DFT results

Formula  Space group  Case  Functional  Remark  Result
MoSCl₃  No. 2  As substitutional on S, 1/8 substitution  r2SCAN+D3(BJ)  -  net spin moment of the cell 7 μB; largest spin moment on one atom 0.768 μB
In6GaP3As4  R3m  Si substituting for As (site 4 of 4), 1 in 16  PBEsol  doubtful: the moment doesn't fit the electron count, so bands are partly filled on this k-mesh  net spin moment of the cell 0.558 μB; largest spin moment on one atom 0.096 μB
SrKBrI₂  No. 63  S substitutional on Br, S doping level: 25%  PBEsol  -  net spin moment of the cell 1 μB; largest spin moment on one atom 0.680 μB
LuCaNaH₆  No. 174  neutral H monovacancy (10-fold site), 27-atom supercell  r2SCAN+rVV10  -  net spin moment of the cell 1 μB; largest spin moment on one atom 0.059 μB
V3GaO8  P1  Se substituting for O (site 6 of 8), 1 in 24  HISS  -  net spin moment of the cell 6 μB
ZrS₃  No. 11  Mn substitutional on S (site 1 of 3), 1/24 substitution  AK13  doubtful: the moment doesn't fit the electron count, so bands are partly filled on this k-mesh  net spin moment of the cell 4.335 μB; largest spin moment on one atom 4.363 μB
Zn₄S₃Se  No. 26  Ga substitutional on Zn (site 2 of 4), 1/16 substitution  HSE06  doubtful  net spin moment of the cell 0.500 μB; largest spin moment on one atom 0.146 μB
MoW₃S₆Te₂  No. 156  neutral S monovacancy (site 4 of 6), 36-atom supercell  r2SCAN+D3(BJ)  doubtful  net spin moment of the cell 0.168 μB; largest spin moment on one atom 0.038 μB
CuSiO₃  No. 51  Te substitutional on Cu, 1/8 substitution  OFR2  not the ground state  net spin moment of the cell 5 μB; largest spin moment on one atom 0.576 μB
WSrO₄  No. 15  Bi substitutional on W, 1/4 substitution  HLE16  -  net spin moment of the cell 0.999 μB; largest spin moment on one atom 0.326 μB
Fr₄OCl₂  No. 139  F substitutional on O, 1/5 substitution  HSE06  doubtful  net spin moment of the cell 0.999 μB
MnCa₂Br₆  -  neutral Mn-on-Ca antisite in a sheet, 27-atom supercell  LDA  -  net spin moment of the cell 20 μB; largest spin moment on one atom 4.802 μB